Computed values

r2SCAN+rVV10 gives glassy ZnO-Al2O3-In2O3-ZrO2 (24 mol% ZrO2, 16.7 mol% Al2O3 and 16.7 mol% In2O3, balance ZnO) (remark: a learned potential made the glass) a density of 5.274 g/cm³, a Young's modulus of 109 GPa, a mean coordination of the cations of 5.04, a mean bond length of 2.023 Å and a formation energy of -2.48 eV/atom.
r2SCAN+rVV10 gives glassy In2O3-SnO2-ZnO-Ga2O3 (20.6 mol% SnO2, 20.6 mol% ZnO and 9.5 mol% Ga2O3, balance In2O3) (remark: a learned potential made the glass) a density of 6.569 g/cm³, a Young's modulus of 115 GPa, a mean coordination of the cations of 5.46, a mean bond length of 2.110 Å and a formation energy of -1.79 eV/atom.
r2SCAN predicts that amorphous Co60B20Fe20 (remark: a learned potential made the glass) has a density of 8.087 g/cm³, a mean coordination of 12.2, a mean bond length of 2.423 Å and a formation energy of 0.0108 eV/atom.
r2SCAN gives amorphous Co39Fe26B25Cr10 (remark: a learned potential made the glass) a density of 7.577 g/cm³, a mean coordination of 12.0, a mean bond length of 2.419 Å and a formation energy of 0.0399 eV/atom.